HSE06 run on InGaZnO4 (indium gallium zinc oxide) (P2/m), Tc-for-Ga substitution, Ga and Zn ordered in rows, charge +3, spin 1/2, about Cs symmetry, nucleus: Tc with 5 O at 1.76 to 2.11 Å, part of the defect and with the most spin finished: spin density integrated over the atom's Voronoi cell = 0.703 electrons, PAW-sphere s spin population of the atom = 0.003 electrons, atomic p spin population ρp (PAW sphere) = -0.001 electrons, integrated d spin density inside the atomic PAW sphere = 0.685 electrons, f-electron spin density integrated over the atomic PAW sphere = 0.001 electrons
ωB97X-D3(BJ) run on gaseous BaCl2⁻, doublet, anion of: barium dichloride finished: zero-point energy = 0.033 eV
r2SCAN-D4/SMD//B3LYP-D4 run on Ga–O bond cleavage in Ga(OH)F(H2O)-OGa(OH)2(H2O) (a cluster model of Ga2O3) by OH⁻ in aqueous solution, explicit solvation by 3 extra waters, 1 molar etchant, hydrolytic mechanism (remark: this method missed its lab check; the metal has fewer neighbors than in many solids, so may react far more easily than its film; the metal may hold too few waters; ωB97M-V's barriers on metals are below measured ones; forms with a further bridge, which can be much lower, were left out) finished: Gibbs free energy barrier at 25 °C (largest rise from the reactants or any preceding minimum) = 20.6 kJ mol⁻¹, decadic logarithm of the Eyring–Polanyi rate per bond in s⁻¹ at 25 °C with etchant at 1 mol dm⁻³ = 9.2
ωB97M-V without VV10//ωB97X-D3(BJ) run on gaseous SiF3(NMe2), name: (dimethylamino)trifluorosilane (remark: not checked against measurements) finished: mean static electronic polarisability = 8.30 Å³
scalar-relativistic CCSD(T) run on an isolated pair of neutral Mo atoms, lowest electronic state found, relative to the separate atoms (remark: not checked against measurements; less sure, as one determinant describes the pair poorly) finished: pair interaction energy at an interatomic distance of 1.6 Å = 1.164 eV, pair interaction energy at an interatomic distance of 1.8 Å = -2.791 eV
r2SCAN on r2SCAN+rVV10 geometries run on 0.25 ML O(hcp)/Ru(0001)-(2×2), surface Ru atom (bonded to O and 9 Ru, and to Mo of the adsorbate; 1.1 Å below the adsorbate-free surface's top heavy atom) beside reacted MoOCl4 (split into Cl3MoO (on O and Ru) and Cl (on Ru)), coverage = 0.99/nm2 (remark: other products may be lower) finished: Bader atomic charge q(Ru) in the electronic ground state = 0.05 e, Bader charge of Ru with the core hole (hole charge included) = -0.26 e
harmonic transition-state theory on optB88-vdW//rev-vdW-DF2 run on reaction Rh(MeCp)(chd)* + O* → Rh(cyclo[C(CH2)CHCHCHCH])(chd)* + OH* on Rh(111), chd: 1,3-cyclohexadiene (remark: the same calculation in rev-vdW-DF2 missed its lab check on barriers) finished: log10 of the forward rate constant in s⁻¹ at 200 °C, per site at unit coverages = 1.5, log10 of the forward rate constant in s⁻¹ at 300 °C, per site at unit coverages = 3.4, log10 of the forward rate constant in s⁻¹ at 400 °C, per site at unit coverages = 4.8, log10 kb (s⁻¹ per site, unit coverages) at 300 °C = -12.1
ωB97M-V/SMD//B3LYP-D4 run on hydrolytic cleavage of Si(CH3)3-OSiH3 (model cluster for low-k SiOCH) at its Si–O bond with the aid of NH3 in aqueous medium, direct mechanism with no adduct intermediate, 3 additional explicit waters, etchant concentration 1 mol/L (remark: this method missed its lab check) finished: gas-phase electronic component of the free-energy barrier at 25 °C = 39.5 kJ mol⁻¹, implicit solvation contribution to the free energy barrier at 25 °C = -4.8 kJ mol⁻¹, ΔZPE term of the free-energy barrier ΔG‡ at 25 °C = 2.8 kJ mol⁻¹, thermal enthalpy term ΔH‡_therm of the Gibbs energy of activation at 25 °C = -1.0 kJ mol⁻¹, entropy term (-TΔS) of the free energy barrier at 25 °C = 56.9 kJ mol⁻¹
r2SCAN+rVV10 run on AlMe2Cl adsorbed on the bare Ir(111) surface, 0.98 intact molecules per nm² (remark: partly dissociated, with a bond stretched by over 18%) finished: net charge of the adsorbed species by Bader partitioning = 0.66 e, change in surface work function due to the adsorbate = -0.52 eV
r2SCAN+rVV10 run on rutile TiO2 with 2 Sc for Ti and 1 O vacancy in 8 formula units, lowest arrangement found, (110) film clamped to the lattice of RuO2, space group Imm2 (remark: not checked against measurements; for one orientation of the dopants) finished: effective number of nearest neighbors around Sc = 6, maximum displacement of scandium atoms from their ideal sites = 0.09 Å, maximum displacement of oxygen atoms from their ideal sites = 0.16 Å
LAK on r2SCAN geometries run on amorphous InGaZnO_x (In/Ga/Zn molar ratio 1/1/2), O atom (bonded to 1 In, 1 Ga and 1 Zn; 3.29 Å from the defect) at interstitial H (charge -1; as a hydroxyl; nearest metals Zn at 2.4 Å, Zn at 2.5 Å, Zn at 2.6 Å, In at 2.8 Å and Zn at 3.1 Å) (remark: such values missed their lab check; a learned potential made the glass; it may ionize in a larger cell; metals trap two of the electrons, and in HSE06 such forms are almost never as stable as charge +1) finished: ¹⁷O quadrupole coupling C_Q (eQV_zz/h) = 4.63 MHz
PBEsol ΔSCF on r2SCAN+rVV10 geometries run on hydroxyl-covered monoclinic HfO2(-111) with OH densities of 2.3 nm⁻² (terminal) and 2.3 nm⁻² (bridging), surface O atom (bonded to Hf, and to Hf of the adsorbate; accepting an H bond from O; level with the adsorbate-free surface's top heavy atom) beside the adsorbed product of the step O-Hf(NEtMe)3* → O-HfH(NEtMe)2* + MeN=CHMe (earlier: Hf(NEtMe)4 binds at O-H and loses NEtMe as HNEtMe), coverage = 0.76/nm2 (remark: its lab check passed, but had no case like this; the product may have lower forms) finished: O 1s BE (vs. E_vac of the adsorbate-free surface, one-point calibration to experiment) = 535.24 eV, O 1s CLS relative to the substrate component = -0.10 eV
HSE06-D3(BJ)//r2SCAN+rVV10 run on α-cristobalite SiO2(101) with 4.9 Si-H per nm², etch step (*O)3SiH + HF(g) + HF(g) → (*O)2SiHF + *OH + HF(g) (HF breaking the Si-O back bond, with a second HF as the proton's relay), supercell cross-section 1.63 nm² finished: calculated thin-slab bandgap (before the etch step, surface states included) = 8.43 eV, HOMO level of the slab before the etch step (E_vac = 0) = -8.94 eV, lowest unoccupied level of the slab relative to the vacuum level before reaction = -0.51 eV, calculated gap between the highest occupied and lowest unoccupied levels of the thin slab at the TS, including surface states = 8.13 eV, calculated post-step slab gap (thin slab, incl. surface states, free of gaseous products) = 8.08 eV, highest occupied energy level of the slab relative to vacuum after the reaction step and removal of any gaseous product = -8.73 eV
optB88-vdW on rev-vdW-DF2 geometries run on bare Mo(110) substrate, ordered monolayer of the carboxylic acid C5H10O2 (R-COOH → RCOO* + ½ H2, R = butyl), 1-molecule cell, 4.77 molecules/nm² (remark: this kind of calculation missed its lab check; such changes were mostly too negative; noisy by about 0.05 eV; a carboxylate has bent over, and binds through its carbon too) finished: work function change upon coating = -0.84 eV
CCSD(T)//ωB97X-D3(BJ) run on gaseous RuBr2, name: ruthenium dibromide (remark: not checked against measurements) finished: IE_v = 9.58 eV, vertical electron affinity (VEA) = 2.74 eV, adiabatic electron affinity = 2.80 eV, E(neutral) − E(anion) at the anion's equilibrium geometry = 2.84 eV
LDA run on wurtzite-type GaN with scandium on 50% of the cation sites, segregated to every second (0001) plane, no applied stress or strain, Ga24Sc24N48 cell, mono-domain (remark: the same calculation in r2SCAN+rVV10 missed its lab check) finished: piezoelectric charge constant d33 = 17.4 pm/V, piezoelectric charge constant d31 = -6.6 pm/V, piezoelectric charge constant d15 = -5.7 pm/V, d33,f (clamped film, along c) = 8.83 pm/V
optB88-vdW//r2SCAN+rVV10 run on clean copper (111) surface, reaction C6H9* + H2O → hexyne + OH* at a full inhibitor layer of 3-hexyne (bound by hexyne → C6H9* + ½ H2; 2.7 per nm²), simulation cell cross-section 1.48 nm² (remark: r2SCAN+rVV10 missed its lab check on layers' densities and losses) finished: reaction energy from the separated reactants to the adsorbed products = -0.84 eV, reaction energy from the separated reactants to the separated products = 0.51 eV, energy of desorption of the volatile product = 1.35 eV
transition-state theory on RPBE//r2SCAN+rVV10 run on H-covered Si0.5Ge0.5(001)-2×1, strained to the lattice of Si (−2.0%), reaction H* + H* → H2(g) (recombinative desorption) at the two atoms of one dimer (Ge-H and Ge-H), 2.36 nm² cell (remark: r2SCAN+rVV10 missed its lab check on barriers; a higher saddle may lie on the way; one random arrangement of the alloy; other bonds change too; the surface rearranged as it relaxed) finished: lg(k/s⁻¹) at 400 °C = -0.8, lg(k/s⁻¹) at 600 °C = 2.5, lg(k/s⁻¹) at 800 °C = 4.6, lg(k/s⁻¹) at 1000 °C = 6.1
r2SCAN+rVV10 run on Pd on W(100) in pseudomorphic registry, 3 monolayers (remark: the slab's magnetism may be an artefact) finished: surface work function = 4.74 eV, d_min between first-ML atoms and substrate W = 2.64 Å, average Bader charge of the first-layer atoms = -0.43 e, magnitude of the topmost atomic layer's Hirshfeld magnetic moment per atom (spin only) = 0.00 Bohr magnetons, top-layer d-band center, εd − EF = -1.56 eV
HSE06 (relaxed in HSE06) + transition-state theory with r2SCAN prefactors run on interstitial H in amorphous Ga-Zn oxide (Ga:Zn = 1:5), 150-atom sample no. 6 (remark: a learned potential made the glass; the activation energy is too high, to judge by measurements) finished: activation energy of the defect diffusion coefficient, charge +1, 100–400 °C = 1.37 eV, log10 of the diffusion prefactor in cm²/s (charge +1, 100 to 400 °C) = -1.7
HSE06 on r2SCAN+rVV10 geometries run on monoclinic (P21/c) HfO2 with Sc on 6.25% of the cation sites and Ta on 6.25% of the cation sites, stress-free, one quasi-random Hf28Sc2Ta2O64 cell (remark: not checked against measurements) finished: ΔE vs. Pca2_1 = -69.7 meV per formula unit
optB88-vdW//rev-vdW-DF2 run on NH3* + I* -> NH2* + HI* step on the Al-terminated θ-CuAl2(001) slab (remark: not checked against measurements) finished: ΔE of reaction with adsorbates at infinite separation = 1.01 eV
HSE06 run on (Lu, Ta) co-doped monoclinic ZrO2 (P21/c) with 6.25% Lu and 6.25% Ta on the cation sites, stress-free, Zr28Lu2Ta2O64 SQS supercell, one configuration (remark: not checked against measurements) finished: direction-averaged optical permittivity = 4.51
scalar-relativistic MP2 run on neutral Ga atom interacting with a neutral Y atom in vacuum, b = 0 trajectory on the lowest electronic state found, as a function of relative translational energy (remark: not checked against measurements) finished: minimum interatomic separation R_min in a collision at 1000 eV = 0.611 Å, minimum interatomic separation R_min in a collision at 3000 eV = 0.4287 Å